| compound | space group | case | theory | remark | formation energy [eV/atom] |
|---|---|---|---|---|---|
| Ti2SnO6 | P-31m | - | DFT-PBEsol | - | -2.63 |
| TaMo$_{10}$ | #12 | - | r2SCAN+SOC | - | -0.05 |
| Y6In2C | Fm-3m | - | r2SCAN-L | doubtful: it includes the strain energy of another functional's geometry | -0.50 |
| Na$_2$CdBr$_4$ | #65 | - | SCAN+rVV10 | - | -1.61 |
| InGa$_4$P$_2$As$_3$ | #119 | - | DFT-r2SCAN | - | -0.44 |
| Pb$_4$S$_2$TeSe | - | 2D sheet | DFT (LDA) | doubtful: it includes the strain energy of another functional's geometry | -0.33 |
| Bi$_4$As$_4$Se$_8$Te$_3$S | #6 | - | MS0 | doubtful: it includes the strain energy of another functional's geometry | -0.10 |
| Fe$_6$Pt$_5$Ni | #71 | - | PET-OMat-S (machine-learned potential) | - | -0.21 |
| Y$_3$PBi$_2$ | #164 | - | DFT-HSE06 | doubtful: it includes the strain energy of another functional's geometry | -1.33 |
| HfZr$_3$S$_6$Se$_2$ | #8 | - | HSE06+D3(BJ) | - | -1.78 |
| Pd2Cu7Sn3 | Imm2 | - | PET-OMat-S (machine-learned potential) | - | -0.12 |
| Mo$_8$Ru | #139 | - | DFT-r2SCAN | - | 0.07 |
| AlPSiS | #156 | 2D sheet, 1-layer-thick film | PET-OMat-S+D3(BJ) (machine-learned potential) | - | -0.48 |
| Cd$_4$Al$_3$GaAs$_4$S$_4$ | #160 | - | SevenNet-0 (machine-learned potential) | - | -0.57 |
| VMo$_4$GeSi$_2$ | #140 | - | DFT-HSE06 | doubtful: it includes the strain energy of another functional's geometry | -0.39 |
| BeZn$_2$Te$_3$ | #156 | - | MACE-MPA-0 (machine-learned potential) | - | -0.43 |
| zircon-type YAsO$_4$ | - | - | DFT (LDA) | - | -2.60 |
| La$_4$PtCu$_3$ | #25 | - | vdW-DF2 | - | -0.60 |
| inverse Heusler Fe$_2$CoAl | - | - | DFT-HSE06 | doubtful: it includes the strain energy of another functional's geometry | -0.14 |
| Hg$_2$NbF$_6$ | #162 | - | r2SCAN+D3(BJ)-ATM | - | -2.55 |
| CrIrAl2 | Fm-3m | - | BEEF-vdW | doubtful: it includes the strain energy of another functional's geometry | -0.56 |
| Hf$_3$Mn$_2$Ag | #123 | - | DFT-PBEsol | - | -0.17 |
| Ta2MnFe | P4/mmm | - | DFT-r2SCAN | - | -0.08 |
| CaMgIn | P4/nmm | - | DFT-PBEsol | - | -0.35 |
| Y5GaAl4 | P4/mmm | - | DFT-r2SCAN | - | -0.50 |
| Ti$_4$Al$_3$ | #176 | - | SG4 | doubtful: it includes the strain energy of another functional's geometry | -0.34 |
| Ag$_7$In$_6$ | #166 | - | r2SCAN+D4 | - | -0.01 |
| Ti4TaN4 | I4/m | - | GAM | doubtful: it includes the strain energy of another functional's geometry | -0.89 |
| Ba$_4$PoI$_4$ | #12 | - | PET-MAD-S 1.6 (machine-learned potential) | - | -1.92 |
| TaV$_2$Si$_6$ | #21 | - | DFT-HSE06 | doubtful: it includes the strain energy of another functional's geometry | -0.51 |
| Co$_4$Ni$_4$CuRu$_5$ | #6 | - | SevenNet-0 (machine-learned potential) | - | 0.17 |
| WMoSe2Te2 | Cm | - | r2SCAN-L | doubtful: it includes the strain energy of another functional's geometry | -0.39 |